* Ga₄SiS₄ (Pa-3): r2SCAN+rVV10 lowest Γ-point optical vibrational wavenumber 69 cm⁻¹, top of the phonon spectrum at Γ with the LO–TO correction applied 395 cm⁻¹, inverse effective dielectric constant (1/ε∞ − 1/ε_0) 0.0430
* TlPO3 (P-421c): r2SCAN+rVV10 lowest Γ-point optical vibrational wavenumber 22 cm⁻¹, top of the phonon spectrum at Γ with the LO–TO correction applied 1294 cm⁻¹, mean polar phonon frequency 43 cm⁻¹
* CsGeBrCl₂ (P3₁): r2SCAN+rVV10 lowest Γ-point optical vibrational wavenumber 26 cm⁻¹, top of the phonon spectrum at Γ with the LO–TO correction applied 288 cm⁻¹, mean polar phonon frequency 63 cm⁻¹
* ZrGa₂ZnN₄ (R3m): r2SCAN+rVV10 lowest Γ-point optical vibrational wavenumber 80 cm⁻¹, top of the phonon spectrum at Γ with the LO–TO correction applied 774 cm⁻¹, mean polar phonon frequency 227 cm⁻¹
* La₂GeI₂ (P-3m1): r2SCAN+rVV10 lowest Γ-point optical vibrational wavenumber 54 cm⁻¹, top of the phonon spectrum at Γ with the LO–TO correction applied 194 cm⁻¹, mean polar phonon frequency 100 cm⁻¹
* CsPbSn4 (P6/mmm): r2SCAN+rVV10 lowest Γ-point optical vibrational wavenumber -17 cm⁻¹, frequency of the highest optical mode at q = 0 neglecting LO–TO splitting 136 cm⁻¹
* K₂TeS₂ (Imm2): r2SCAN+rVV10 lowest Γ-point optical vibrational wavenumber 71 cm⁻¹, top of the phonon spectrum at Γ with the LO–TO correction applied 322 cm⁻¹
* Au₃NaRb₂Sb₂ (R-3m): r2SCAN+rVV10 lowest Γ-point optical vibrational wavenumber -62 cm⁻¹, top of the phonon spectrum at Γ with the LO–TO correction applied 194 cm⁻¹
* Sn₈Ba₁₃Si₆As₂₂ (I-42m): r2SCAN+rVV10 lowest Γ-point optical vibrational wavenumber 16 cm⁻¹, top of the phonon spectrum at Γ with the LO–TO correction applied 412 cm⁻¹
* NbNaI₂Cl₆ (P-1): r2SCAN+rVV10 lowest Γ-point optical vibrational wavenumber 25 cm⁻¹, top of the phonon spectrum at Γ with the LO–TO correction applied 378 cm⁻¹
* HgNa₄As₂ (R-3m): r2SCAN+rVV10 lowest Γ-point optical vibrational wavenumber 32 cm⁻¹, top of the phonon spectrum at Γ with the LO–TO correction applied 259 cm⁻¹
* antiperovskite Sr₃SbN (Pm-3m): r2SCAN+rVV10 lowest Γ-point optical vibrational wavenumber 80 cm⁻¹, top of the phonon spectrum at Γ with the LO–TO correction applied 361 cm⁻¹, mean polar phonon frequency 107 cm⁻¹
* monoclinic As₂Se₃ (P2₁/c): r2SCAN+rVV10 lowest Γ-point optical vibrational wavenumber 20 cm⁻¹, top of the phonon spectrum at Γ with the LO–TO correction applied 282 cm⁻¹
* PtK₂Br₄ (P4/mmm): r2SCAN+rVV10 lowest Γ-point optical vibrational wavenumber 56 cm⁻¹, top of the phonon spectrum at Γ with the LO–TO correction applied 233 cm⁻¹
* TlSeCN (P4/nmm): r2SCAN+rVV10 lowest Γ-point optical vibrational wavenumber 25 cm⁻¹, top of the phonon spectrum at Γ with the LO–TO correction applied 2102 cm⁻¹
* CdSb₂S₄ (R-3m): r2SCAN+rVV10 lowest Γ-point optical vibrational wavenumber 39 cm⁻¹, top of the phonon spectrum at Γ with the LO–TO correction applied 285 cm⁻¹, mean polar phonon frequency 80 cm⁻¹
* CaN₂ (I4/mmm): r²SCAN lowest Γ-point optical vibrational wavenumber 278 cm⁻¹, frequency of the highest optical mode at q = 0 neglecting LO–TO splitting 1570 cm⁻¹
* HfCuTlS₃ (Cmcm): r2SCAN+rVV10 lowest Γ-point optical vibrational wavenumber 33 cm⁻¹, top of the phonon spectrum at Γ with the LO–TO correction applied 353 cm⁻¹
* Li2Si7O15 (Aem2): r2SCAN+rVV10 lowest Γ-point optical vibrational wavenumber 39 cm⁻¹, top of the phonon spectrum at Γ with the LO–TO correction applied 1284 cm⁻¹
* rhombohedral Bi₂Se₃: r2SCAN+D4 lowest Γ-point optical vibrational wavenumber 39 cm⁻¹, top of the phonon spectrum at Γ with the LO–TO correction applied 183 cm⁻¹, mean polar phonon frequency 76 cm⁻¹
* SrGeP₂S₆ (P2₁): r2SCAN+rVV10 lowest Γ-point optical vibrational wavenumber 56 cm⁻¹, top of the phonon spectrum at Γ with the LO–TO correction applied 653 cm⁻¹, lowest principal static relative permittivity 9.54
* Cd₂Cl₃ (C2/m): r2SCAN+rVV10 lowest Γ-point optical vibrational wavenumber 33 cm⁻¹, top of the phonon spectrum at Γ with the LO–TO correction applied 252 cm⁻¹
* AgNa₂Sb (Cmcm): r2SCAN+rVV10 lowest Γ-point optical vibrational wavenumber 50 cm⁻¹, top of the phonon spectrum at Γ with the LO–TO correction applied 218 cm⁻¹
* PbGe₂S₄ (Ama2): r2SCAN+rVV10 lowest Γ-point optical vibrational wavenumber 18 cm⁻¹, phonon ω_max 411 cm⁻¹